La on Hf's site near the interface of monoclinic HfO2(001) on amorphous SiO2 (0.9 Å into the monoclinic HfO2 from interface 2, at a site bonded to 7 O) was studied in DFT-HSE06 (remark: one site in one model; a metastable level; involves a charge at which the stack's own anions bond to each other; this method missed its lab check), where its transition level above valence band of monoclinic HfO2 (+1/0) equals 1.51 eV, its transition level below conduction band of monoclinic HfO2 (+1/0) equals 4.17 eV, its transition level above valence band of amorphous SiO2 (+1/0) equals 2.12 eV and its transition level below conduction band of amorphous SiO2 (+1/0) equals 5.35 eV. Within RPBE, diffusion of the pair of substitutional S and a vacancy on Al sites along the coincidence interface of Al3Sc(111) with O-terminated α-quartz SiO2(0001) (matched at 3:4 surface cells, rotated by 30°, SiO2 strained by 1.7% and 1.7%) (remark: the same calculation in r2SCAN missed its lab check; an idealized interface; a lower structure may exist) is found to have a segregation energy from the same defect in bulk Al3Sc (negative if bound) of -3.87 eV. Tc on Al's site in alpha-Al2O3 (space group R-3c) (charge +3, spin 1/2, about C1 symmetry, nucleus: Tc with 6 O at 1.76 to 1.97 Å, part of the defect and with the most spin) was studied in r2SCAN on HSE06 geometries, where its net spin on the atom (in its Voronoi cell) equals 0.760 electrons. the aqueous cleavage of the Sn-N bond of SnF3-NHSn(OH)3 (a cluster model of the oxidised surface of a nitride of Sn) by water (3 further explicit waters, in pure water, hydrolysis) was studied in ωB97M-V/SMD//B3LYP-D4 (remark: this method missed its lab check; the metal has fewer neighbors than in many solids, so may react far more easily than its film; the metal may hold too few waters; ωB97M-V's barriers on metals are below measured ones; forms with a further bridge, which can be much lower, were left out), where its gas-phase electronic part of the Gibbs energy barrier at 25 °C equals 55.9 kJ/mol, its continuum solvation part of the Gibbs energy barrier at 25 °C equals 26.6 kJ/mol, its zero-point part of the Gibbs energy barrier at 25 °C equals 2.4 kJ/mol, its thermal enthalpy part of the Gibbs energy barrier at 25 °C equals 0.3 kJ/mol and its entropic (-TΔS) part of the Gibbs energy barrier at 25 °C equals -1.2 kJ/mol. The magnesium-hafnium pair (Mg_Al–Hf_Al) in 2H-AlN (charge -1, spin 1/2, about Cs symmetry, nucleus: Al with 4 N at 1.89 to 1.93 Å, 2.98 Å from the atom with the most spin, mean of 2 alike) was studied in DFT-HSE06 (remark: the isotropic part lacks core polarization), where its isotropic ²⁷Al hyperfine coupling a equals 12.1 MHz and its axial ²⁷Al hyperfine coupling b (A∥ = a + 2b) equals 7.98 MHz. Within DFT-r2SCAN, a near-interfacial silicon vacancy in a SiO₂/Si₀.₇₅Ge₀.₂₅ heterostructure ((110) orientation, Si₀.₇₅Ge₀.₂₅ strained in plane to match silicon) (6.7 Å into the Si0.75Ge0.25 from interface 1, at a site bonded to 2 Ge + 2 Si) (remark: one site in one model; shallow levels aren't counted) is found to have a stable charge with the Fermi level at the VBM of Si0.75Ge0.25 of 0.00 e and a stable charge with the Fermi level at the CBM of Si0.75Ge0.25 of -1 e. Within r2SCAN + T-matrix and Boltzmann transport, tantalum on the gallium site (Ta_Ga) in ZnInGaO₄ (space group R3m, #160) (ordered model, charge +2, no free-carrier scattering, 1e20 defects/cm³, 300 K, relaxation-time approximation) (remark: this method missed its lab check on dopants that give free carriers; the defect's scattering is probably a little low; the real, disordered material conducts heat much less well) is found to have a phonon mean free path (below which 50% of the heat is carried) of 190 nm. a single Ti adatom on Os(0001) was studied in transition-state theory on r2SCAN+rVV10 (remark: this method missed its lab check on barriers), where its rate per path of hopping in the easiest direction (25 °C) equals 130000 s⁻¹, its rate per path of hopping in the easiest direction (100 °C) equals 4.2e+06 s⁻¹, its rate per path of hopping in the easiest direction (250 °C) equals 2.1e+08 s⁻¹ and its rate per path of hopping in the easiest direction (400 °C) equals 1.8e+09 s⁻¹. Within binary-encounter-Bethe (BEB) theory on G0W0 levels//ωB97X-D3(BJ), gaseous GaFCl2 (name: dichlorofluorogallium) (remark: not checked against measurements) is found to have a total electron-impact ionization cross section at 200 eV of 8.15 Å², a total electron-impact ionization cross section at 500 eV of 5.15 Å² and a total electron-impact ionization cross section at 1000 eV of 3.26 Å². Within HISS, the aluminum-aluminum pair (Al_Hf–Al_Hf) in monoclinic HfO₂ (net spin 1 μB at charge -1 and 0 μB at charge -2, in a metastable form at charge -1) (remark: one charge is never the lowest (negative U); such values missed their lab check) is found to have an emission width at 0 K (electron capture at charge -1) of 0.60 eV. Within harmonic transition-state theory on RPBE//rev-vdW-DF2, HI* → H* + I* on Cl-precovered Mo(110) (8.9 Cl/nm²) (1.12 nm² cell) (remark: the layer rearranges into a higher form than its reference, and a lower one may exist; the barrier may be too low, as DFT didn't follow the whole path) is found to have a log10 of the backward rate constant in s⁻¹ (300 °C, per site at unit coverages) of 7.4 and a log10 of the reaction probability per collision from the gas (300 °C, if the layer doesn't block it) of -12.2. In on Ga's site at the P core of the perfect 60° dislocation in GaP (space group F-43m) (Burgers vector 1/2⟨110⟩, line along ⟨110⟩, glide plane (111), core structure: glide set, with a 5/7 ring and a single period, one defect per 15.4 Å of line) was studied in HSE06 on r2SCAN geometries (remark: the same calculation in r2SCAN missed its lab check in Si), where its binding energy to the dislocation (positive if they attract, charge 0) equals 0.54 eV.